- cubic GaCuYLa (space group F-43m): DFT (r2SCAN) enthalpy of formation -0.39 eV atom⁻¹
- trigonal Cu2YPrO4 (space group P-3m1): DFT (r2SCAN) enthalpy of formation -2.47 eV atom⁻¹